DFT results

AM05 run on GeHf in #194, started as wurtzite finished: mean atomic volume = 23.9 Å^3/atom
SevenNet-l3i5+D3(BJ) (machine-learned potential) run on Be4Br6ICl in P1 finished: mean atomic volume = 26.3 Å^3/atom
rev-vdW-DF2 run on Cd3HgTe6Zn2 in #8 finished: m_e* = 0.03 m_e
r²SCAN run on BaCuInSn2 in #44, on the lattice of BaPtInSn2 finished: electron-phonon mass enhancement parameter λ = 0.392, mean free path l_e of conduction electrons at 300 K = 8.918 nm
r²SCAN run on GeMgNP in #24 finished: m_e* = 0.18 m_e
HSE06 run on ordered Mg0.5Cd0.5Se in #160, -3.6% uniaxial strain along [0001], other dimensions held finished: theoretical electronic band gap = 2.42 eV
HSE06 run on FrRbKNaOBr2 in Imm2 (remark: doubtful: it includes the strain energy of another functional's geometry) finished: mixing energy relative to FrRbK2OBr2 and FrRbNa2OBr2 in the I4mm structure = -6.007 meV atom⁻¹
r²SCAN run on BrCaCl in #11 finished: maximum phonon frequency at Γ (simulation cell) = 236.4 1/cm